| compound | symmetry | case | functional | remark | highest Γ-point phonon frequency [1/cm] |
|---|---|---|---|---|---|
| monoclinic SnPbS3 | C2/m | fixed BaSnS3 cell | r2SCAN | without LO-TO splitting | 354 |